Relaxed structures from a DFT study of S on Ru's site at the coherent twin boundary on (10-11) in Ru (P63/mmc)

They can include metastable forms and reference structures, such as a clean host or a free molecule. Learned potentials proposed many of the starting structures, and made any amorphous part.

A guest at one site (Ru251S), relaxed in r2SCAN:
252
Lattice="0 -9.7272 0 9.465 4.8636 0 0 0 37.0777" pbc="T T T"
Ru 0.001 -4.649 0.81
Ru 2.705 -4.649 0.809
Ru 5.409 -4.648 0.809
Ru 8.115 -4.648 0.81
Ru 1.353 0.218 0.811
Ru 4.057 0.215 0.81
Ru 6.762 0.215 0.808
Ru 0.002 -7.269 1.149
Ru 2.706 -7.269 1.149
Ru 5.408 2.46 1.15
Ru 1.353 -2.402 1.153
Ru 4.057 -2.404 1.152
Ru 6.764 -2.403 1.151
Ru 8.115 2.46 1.152
Ru 1.354 -5.774 2.858
Ru 4.055 -5.775 2.864
Ru 6.761 -5.772 2.858
Ru 0.001 -0.909 2.86
Ru 2.707 -0.91 2.86
Ru 5.41 -0.909 2.857
Ru 8.119 -0.913 2.863
Ru 1.354 -8.395 3.211
Ru 0.002 -3.53 3.203
Ru 2.706 -3.531 3.202
Ru 5.41 -3.53 3.201
Ru 8.115 -3.534 3.206
Ru 4.056 1.331 3.207
Ru 6.765 1.334 3.201
Ru 0.006 -6.91 4.928
Ru 2.7 -6.912 4.932
Ru 5.411 -6.914 4.921
Ru 1.356 -2.039 4.926
Ru 4.056 -2.042 4.921
Ru 6.761 -2.048 4.923
Ru 8.118 2.822 4.922
Ru 1.354 -4.658 5.249
Ru 6.764 -4.664 5.24
Ru 5.409 0.201 5.241
Ru 0.014 -9.519 5.259
Ru 4.043 -4.672 5.264
Ru 2.699 0.21 5.261
Ru 8.124 0.196 5.256
Ru 0.004 -3.166 6.939
Ru 2.705 -3.171 6.942
Ru 5.413 -3.174 6.943
Ru 8.109 -3.178 6.928
Ru 4.067 1.692 6.941
Ru 6.762 1.687 6.943
Ru 1.365 -8 7.071
Ru 5.422 -5.752 7.327
Ru 2.767 -5.734 7.303
Ru 1.358 -0.88 7.347
Ru 4.06 -0.898 7.318
Ru 6.754 -0.89 7.331
Ru 9.428 -0.864 7.302
Ru 8.114 3.963 7.324
Ru 0.015 -9.225 9.217
Ru 4.076 -6.951 9.217
S 1.013 -6.94 9.217
Ru 1.366 -4.342 9.217
Ru 4.068 -4.333 9.217
Ru 6.757 -4.326 9.217
Ru 0.003 -2.093 9.217
Ru 2.713 -2.095 9.217
Ru 5.402 -2.08 9.217
Ru 8.091 -2.078 9.217
Ru 2.706 0.492 9.217
Ru 5.412 0.528 9.217
Ru 8.105 0.547 9.217
Ru 6.747 2.789 9.217
Ru 5.422 -5.752 11.107
Ru 2.767 -5.734 11.131
Ru 1.358 -0.88 11.086
Ru 4.06 -0.898 11.115
Ru 6.754 -0.89 11.102
Ru 9.428 -0.864 11.131
Ru 8.114 3.963 11.11
Ru 1.365 -8 11.363
Ru 0.004 -3.166 11.495
Ru 2.705 -3.171 11.492
Ru 5.413 -3.174 11.491
Ru 8.109 -3.178 11.505
Ru 4.067 1.692 11.493
Ru 6.762 1.687 11.491
Ru 0.014 -9.519 13.174
Ru 1.354 -4.658 13.184
Ru 4.043 -4.672 13.169
Ru 6.764 -4.664 13.193
Ru 2.699 0.21 13.173
Ru 5.409 0.201 13.192
Ru 8.124 0.196 13.178
Ru 0.006 -6.91 13.505
Ru 2.7 -6.912 13.502
Ru 5.411 -6.914 13.513
Ru 1.356 -2.039 13.507
Ru 4.056 -2.042 13.513
Ru 6.761 -2.048 13.51
Ru 8.118 2.822 13.511
Ru 1.354 -8.395 15.223
Ru 0.002 -3.53 15.23
Ru 2.706 -3.531 15.231
Ru 5.41 -3.53 15.232
Ru 8.115 -3.534 15.227
Ru 4.056 1.331 15.227
Ru 6.765 1.334 15.232
Ru 1.354 -5.774 15.576
Ru 4.055 -5.775 15.57
Ru 6.761 -5.772 15.576
Ru 0.001 -0.909 15.574
Ru 2.707 -0.91 15.574
Ru 5.41 -0.909 15.576
Ru 8.119 -0.913 15.57
Ru 0.002 -7.269 17.284
Ru 2.706 -7.269 17.284
Ru 1.353 -2.402 17.281
Ru 4.057 -2.404 17.281
Ru 6.764 -2.403 17.282
Ru 5.408 2.46 17.284
Ru 8.115 2.46 17.281
Ru 0.001 -4.649 17.624
Ru 2.705 -4.649 17.624
Ru 5.409 -4.648 17.625
Ru 8.115 -4.648 17.623
Ru 1.353 0.218 17.622
Ru 4.057 0.215 17.623
Ru 6.762 0.215 17.625
Ru 1.352 -6.139 19.338
Ru 4.057 -6.138 19.337
Ru 6.761 -6.139 19.339
Ru 0.001 -1.274 19.339
Ru 2.704 -1.275 19.339
Ru 5.409 -1.275 19.339
Ru 8.113 -1.275 19.337
Ru -0.001 -8.384 19.68
Ru 1.352 -3.52 19.678
Ru 4.056 -3.52 19.679
Ru 6.761 -3.519 19.68
Ru 2.705 1.344 19.68
Ru 5.409 1.344 19.68
Ru 8.113 1.344 19.679
Ru 0 -5.013 21.388
Ru 2.703 -5.013 21.388
Ru 5.408 -5.014 21.388
Ru 8.112 -5.014 21.387
Ru 1.351 -0.15 21.388
Ru 4.056 -0.151 21.387
Ru 6.76 -0.15 21.388
Ru 1.351 -7.256 21.734
Ru 4.055 -7.256 21.733
Ru -0.001 -2.393 21.735
Ru 2.703 -2.392 21.735
Ru 5.408 -2.393 21.734
Ru 8.112 -2.393 21.734
Ru 6.76 2.471 21.734
Ru 1.351 -3.879 23.456
Ru 4.055 -3.879 23.456
Ru 6.759 -3.878 23.457
Ru 9.464 -3.878 23.457
Ru 2.703 0.985 23.457
Ru 5.407 0.985 23.457
Ru 8.112 0.985 23.456
Ru 2.703 -6.124 23.777
Ru 5.407 -6.125 23.777
Ru 1.351 -1.261 23.777
Ru 4.055 -1.261 23.777
Ru 6.759 -1.261 23.777
Ru 9.463 -1.261 23.777
Ru 8.111 3.603 23.776
Ru 1.35 -7.615 25.477
Ru 4.054 -7.615 25.477
Ru 2.702 -2.751 25.478
Ru 5.406 -2.751 25.477
Ru 8.11 -2.751 25.477
Ru 6.758 2.112 25.477
Ru 9.463 2.113 25.477
Ru 1.35 -5.037 25.868
Ru 4.054 -5.036 25.868
Ru 6.758 -5.037 25.868
Ru 2.702 -0.173 25.868
Ru 5.406 -0.173 25.868
Ru 8.11 -0.173 25.868
Ru 9.463 4.691 25.869
Ru 1.35 -8.706 27.756
Ru 2.702 -6.466 27.756
Ru 5.406 -6.466 27.756
Ru 2.703 -3.842 27.756
Ru 5.407 -3.842 27.756
Ru 8.111 -3.842 27.756
Ru 1.35 -1.602 27.756
Ru 4.054 -1.602 27.756
Ru 6.758 -1.602 27.756
Ru 9.463 -1.602 27.756
Ru 4.055 1.022 27.756
Ru 6.759 1.022 27.756
Ru 9.463 1.021 27.756
Ru 8.111 3.262 27.756
Ru 1.35 -5.037 29.643
Ru 4.054 -5.036 29.643
Ru 6.758 -5.037 29.643
Ru 2.702 -0.173 29.643
Ru 5.406 -0.173 29.643
Ru 8.11 -0.173 29.643
Ru 9.463 4.691 29.643
Ru 1.35 -7.615 30.034
Ru 4.054 -7.615 30.034
Ru 2.702 -2.751 30.033
Ru 5.406 -2.751 30.034
Ru 8.11 -2.751 30.034
Ru 6.758 2.112 30.034
Ru 9.463 2.113 30.034
Ru 2.703 -6.124 31.734
Ru 5.407 -6.125 31.734
Ru 1.351 -1.261 31.734
Ru 4.055 -1.261 31.734
Ru 6.759 -1.261 31.734
Ru 9.463 -1.261 31.734
Ru 8.111 3.603 31.735
Ru 1.351 -3.879 32.055
Ru 4.055 -3.879 32.055
Ru 6.759 -3.878 32.055
Ru 9.464 -3.878 32.054
Ru 2.703 0.985 32.054
Ru 5.407 0.985 32.055
Ru 8.112 0.985 32.055
Ru 1.351 -7.256 33.777
Ru 4.055 -7.256 33.778
Ru -0.001 -2.393 33.776
Ru 2.703 -2.392 33.776
Ru 5.408 -2.393 33.777
Ru 8.112 -2.393 33.778
Ru 6.76 2.471 33.777
Ru 0 -5.013 34.123
Ru 2.703 -5.013 34.123
Ru 5.408 -5.014 34.123
Ru 8.112 -5.014 34.124
Ru 1.351 -0.15 34.124
Ru 4.056 -0.151 34.124
Ru 6.76 -0.15 34.123
Ru -0.001 -8.384 35.831
Ru 1.352 -3.52 35.834
Ru 4.056 -3.52 35.832
Ru 6.761 -3.519 35.832
Ru 2.705 1.344 35.831
Ru 5.409 1.344 35.831
Ru 8.113 1.344 35.833
Ru 1.352 -6.139 36.173
Ru 4.057 -6.138 36.174
Ru 6.761 -6.139 36.172
Ru 0.001 -1.274 36.172
Ru 2.704 -1.275 36.172
Ru 5.409 -1.275 36.172
Ru 8.113 -1.275 36.174

A guest at one site (Ru251S), relaxed in r2SCAN:
252
Lattice="0 -9.7272 0 9.465 4.8636 0 0 0 37.0777" pbc="T T T"
Ru -0.001 -4.647 0.797
Ru 2.705 -4.647 0.798
Ru 5.409 -4.647 0.797
Ru 8.113 -4.646 0.794
Ru 1.352 0.218 0.795
Ru 4.057 0.218 0.795
Ru 6.761 0.217 0.794
Ru 0 -7.265 1.137
Ru 2.705 -7.263 1.139
Ru 1.353 -2.404 1.137
Ru 4.056 -2.401 1.139
Ru 6.761 -2.403 1.138
Ru 5.41 2.461 1.137
Ru 8.112 2.461 1.136
Ru 1.349 -5.769 2.84
Ru 4.061 -5.772 2.84
Ru 6.763 -5.771 2.844
Ru 0 -0.909 2.84
Ru 2.704 -0.904 2.844
Ru 5.411 -0.911 2.844
Ru 8.115 -0.909 2.846
Ru 1.351 -8.395 3.184
Ru 0.002 -3.529 3.188
Ru 2.706 -3.526 3.196
Ru 5.409 -3.533 3.189
Ru 8.113 -3.526 3.191
Ru 4.06 1.332 3.186
Ru 6.764 1.334 3.188
Ru 0.005 -6.91 4.921
Ru 2.703 -6.896 4.904
Ru 5.414 -6.906 4.919
Ru 1.352 -2.045 4.904
Ru 4.065 -2.042 4.91
Ru 6.76 -2.048 4.911
Ru 8.118 2.817 4.908
Ru 1.355 -4.659 5.234
Ru 4.057 -4.652 5.234
Ru 6.762 -4.663 5.237
Ru 9.46 -4.663 5.219
Ru 2.699 0.203 5.227
Ru 5.417 0.201 5.22
Ru 8.115 0.202 5.236
Ru 1.335 -8.02 6.903
Ru 0.002 -3.178 6.944
Ru 2.707 -3.163 6.935
Ru 5.411 -3.185 6.933
Ru 8.121 -3.171 6.941
Ru 4.071 1.737 6.853
Ru 6.763 1.696 6.934
Ru 2.702 -5.752 7.33
Ru 0.003 -5.745 7.336
Ru 5.409 -5.75 7.344
Ru 1.328 -0.918 7.263
Ru 4.067 -0.867 7.304
Ru 6.774 -0.889 7.319
Ru 8.12 3.981 7.327
Ru 1.366 -6.969 9.217
Ru 4.016 -7.026 9.217
Ru 1.361 -4.316 9.217
Ru 4.051 -4.334 9.217
Ru 6.786 -4.317 9.217
Ru 9.433 -4.298 9.217
Ru 2.696 -2.055 9.217
Ru 5.408 -2.097 9.217
Ru 8.11 -2.062 9.217
Ru 0.026 -2.045 9.217
S 3.243 0.34 9.217
Ru 5.526 0.526 9.217
Ru 8.173 0.555 9.217
Ru 6.781 2.789 9.217
Ru 2.702 -5.752 11.104
Ru 0.003 -5.745 11.098
Ru 5.409 -5.75 11.089
Ru 4.067 -0.867 11.129
Ru 6.774 -0.889 11.114
Ru 8.12 3.981 11.107
Ru 1.328 -0.918 11.171
Ru 1.335 -8.02 11.531
Ru 0.002 -3.178 11.49
Ru 2.707 -3.163 11.499
Ru 5.411 -3.185 11.5
Ru 8.121 -3.171 11.493
Ru 6.763 1.696 11.499
Ru 4.071 1.737 11.581
Ru 1.355 -4.659 13.199
Ru 4.057 -4.652 13.199
Ru 6.762 -4.663 13.196
Ru 9.46 -4.663 13.214
Ru 2.699 0.203 13.207
Ru 5.417 0.201 13.214
Ru 8.115 0.202 13.197
Ru 0.005 -6.91 13.513
Ru 2.703 -6.896 13.53
Ru 5.414 -6.906 13.514
Ru 1.352 -2.045 13.53
Ru 4.065 -2.042 13.523
Ru 6.76 -2.048 13.522
Ru 8.118 2.817 13.526
Ru 1.351 -8.395 15.249
Ru 0.002 -3.529 15.245
Ru 2.706 -3.526 15.238
Ru 5.409 -3.533 15.244
Ru 8.113 -3.526 15.243
Ru 4.06 1.332 15.248
Ru 6.764 1.334 15.246
Ru 1.349 -5.769 15.593
Ru 4.061 -5.772 15.593
Ru 6.763 -5.771 15.59
Ru 0 -0.909 15.593
Ru 2.704 -0.904 15.589
Ru 5.411 -0.911 15.59
Ru 8.115 -0.909 15.587
Ru 0 -7.265 17.297
Ru 2.705 -7.263 17.294
Ru 1.353 -2.404 17.297
Ru 4.056 -2.401 17.295
Ru 6.761 -2.403 17.296
Ru 5.41 2.461 17.296
Ru 8.112 2.461 17.298
Ru -0.001 -4.647 17.636
Ru 2.705 -4.647 17.635
Ru 5.409 -4.647 17.636
Ru 8.113 -4.646 17.639
Ru 1.352 0.218 17.639
Ru 4.057 0.218 17.639
Ru 6.761 0.217 17.639
Ru 1.351 -6.137 19.35
Ru 4.056 -6.137 19.35
Ru 6.761 -6.137 19.35
Ru 2.704 -1.273 19.349
Ru 5.408 -1.274 19.349
Ru 0 -1.274 19.35
Ru 8.112 -1.273 19.35
Ru 1.352 -3.518 19.69
Ru 4.055 -3.518 19.69
Ru 6.76 -3.518 19.691
Ru 9.463 -3.518 19.689
Ru 2.704 1.346 19.69
Ru 5.408 1.346 19.688
Ru 8.112 1.345 19.691
Ru 2.703 -5.012 21.396
Ru 5.407 -5.013 21.396
Ru 8.112 -5.013 21.396
Ru 1.35 -0.149 21.396
Ru 4.056 -0.149 21.396
Ru 6.759 -0.149 21.396
Ru 9.464 -0.15 21.396
Ru 1.352 -7.255 21.743
Ru 4.054 -7.254 21.743
Ru 2.703 -2.391 21.742
Ru 5.407 -2.392 21.742
Ru 8.111 -2.392 21.742
Ru 6.759 2.472 21.743
Ru 9.463 2.472 21.742
Ru 1.35 -3.877 23.462
Ru 4.054 -3.877 23.462
Ru 6.759 -3.877 23.462
Ru 9.463 -3.877 23.462
Ru 2.702 0.987 23.462
Ru 5.406 0.986 23.462
Ru 8.11 0.986 23.462
Ru 2.702 -6.124 23.782
Ru 5.406 -6.124 23.782
Ru 1.35 -1.26 23.783
Ru 4.054 -1.26 23.783
Ru 6.758 -1.26 23.783
Ru 9.462 -1.26 23.783
Ru 8.111 3.603 23.783
Ru 1.349 -7.614 25.481
Ru 4.053 -7.613 25.48
Ru 5.405 -2.75 25.48
Ru 8.109 -2.75 25.48
Ru 2.701 -2.75 25.48
Ru 6.758 2.114 25.48
Ru 9.462 2.114 25.48
Ru 1.349 -5.035 25.87
Ru 4.054 -5.035 25.87
Ru 6.758 -5.036 25.871
Ru 2.701 -0.172 25.871
Ru 5.406 -0.172 25.87
Ru 8.11 -0.172 25.871
Ru 9.462 4.691 25.87
Ru 1.35 -8.705 27.756
Ru 2.701 -6.465 27.756
Ru 5.405 -6.465 27.756
Ru 2.702 -3.842 27.756
Ru 5.406 -3.841 27.756
Ru 8.111 -3.841 27.756
Ru 1.349 -1.601 27.756
Ru 4.053 -1.601 27.756
Ru 6.758 -1.602 27.756
Ru 9.462 -1.601 27.756
Ru 4.054 1.022 27.756
Ru 6.758 1.022 27.756
Ru 9.463 1.022 27.756
Ru 8.109 3.262 27.756
Ru 1.349 -5.035 29.641
Ru 4.054 -5.035 29.641
Ru 6.758 -5.036 29.641
Ru 2.701 -0.172 29.641
Ru 5.406 -0.172 29.641
Ru 8.11 -0.172 29.64
Ru 9.462 4.691 29.641
Ru 1.349 -7.614 30.031
Ru 4.053 -7.613 30.031
Ru 5.405 -2.75 30.031
Ru 8.109 -2.75 30.031
Ru 2.701 -2.75 30.031
Ru 6.758 2.114 30.031
Ru 9.462 2.114 30.031
Ru 2.702 -6.124 31.729
Ru 5.406 -6.124 31.729
Ru 1.35 -1.26 31.728
Ru 4.054 -1.26 31.728
Ru 6.758 -1.26 31.729
Ru 9.462 -1.26 31.729
Ru 8.111 3.603 31.729
Ru 1.35 -3.877 32.049
Ru 4.054 -3.877 32.049
Ru 6.759 -3.877 32.049
Ru 9.463 -3.877 32.049
Ru 2.702 0.987 32.049
Ru 5.406 0.986 32.049
Ru 8.11 0.986 32.049
Ru 1.352 -7.255 33.768
Ru 4.054 -7.254 33.768
Ru 2.703 -2.391 33.769
Ru 5.407 -2.392 33.769
Ru 8.111 -2.392 33.769
Ru 6.759 2.472 33.769
Ru 9.463 2.472 33.769
Ru 2.703 -5.012 34.115
Ru 5.407 -5.013 34.115
Ru 8.112 -5.013 34.115
Ru 1.35 -0.149 34.115
Ru 4.056 -0.149 34.115
Ru 6.759 -0.149 34.115
Ru 9.464 -0.15 34.115
Ru 1.352 -3.518 35.821
Ru 4.055 -3.518 35.821
Ru 6.76 -3.518 35.82
Ru 9.463 -3.518 35.822
Ru 2.704 1.346 35.821
Ru 5.408 1.346 35.823
Ru 8.112 1.345 35.82
Ru 1.351 -6.137 36.161
Ru 4.056 -6.137 36.161
Ru 6.761 -6.137 36.161
Ru 0 -1.274 36.161
Ru 2.704 -1.273 36.162
Ru 5.408 -1.274 36.162
Ru 8.112 -1.273 36.161
